Formula  Symmetry  System  Functional  Remark  Result
CrTaC  P3m1  (11-20) plane strained biaxially by +1.5%, remaining dimensions unchanged  r2SCAN  without LO-TO splitting  highest optical phonon frequency at Γ 646 cm^-1
Ga$_{2}$In$_{2}$TeSe$_{2}$S  Cm  -  SevenNet-0+D3(BJ) (machine-learned potential)  -  Voigt–Reuss–Hill shear modulus 11.24 GPa; VRH Young's modulus 29.34 GPa; ω$_{max}$(Γ) of the simulation cell 271.9 cm^-1; alloy formation enthalpy from the Cm parent compounds In$_{4}$TeSe$_{2}$S and Ga$_{4}$TeSe$_{2}$S 9.379 meV atom⁻¹; ν$_{H}$ 0.306